First-principles data

hybrid DFT (HSE06) run on Ge_Si+H near the a-SiO2/a-InGaZnO4 interface (model 2), 2.5 Å into the a-SiO2 from interface 1 (remark: one site in one model; not checked against measurements) finished: binding energy of H relative to a free H atom (positive if bound), Fermi level at the VBM of amorphous InGaZnO4 = 5.05 eV, binding energy E_b referenced to an isolated H atom, positive for a bound state, for the Fermi level at the middle of the amorphous InGaZnO4 band gap = 3.74 eV, E_b(H) at E_F = E_C of a-InGaZnO4 (vs. free H atom, E_b > 0 means bound) = 2.43 eV
hybrid DFT (HSE06) run on regular C-C bond with added H near the interface of SiO2 on the polar faces of 4H-SiC (model 4), 1.1 Å inside 4H-SiC from interface 1, SiO2/4H-SiC on the (0001) Si face (remark: one site in one model; the defect moves or rebonds away from this site; not checked against measurements) finished: binding energy E_b referenced to an isolated H atom, positive for a bound state, with the defect charge unchanged at -1 = 3.51 eV, binding energy relative to an isolated H atom with the Fermi level at the conduction band minimum of 4H-SiC (positive = bound) = 2.29 eV
HISS run on an O vacancy with added H near the interface of amorphous Al2O3 on amorphous InGaZnO4, 1.5 Å into the amorphous InGaZnO4 from interface 1 (remark: one site in one model; the carrier is trapped on other atoms nearby; not checked against measurements) finished: binding energy E_b referenced to an isolated H atom, positive for a bound state, with the defect charge unchanged at +1 = 3.39 eV, E_b(H) at E_F = E_C of a-InGaZnO4 (vs. free H atom, E_b > 0 means bound) = 3.02 eV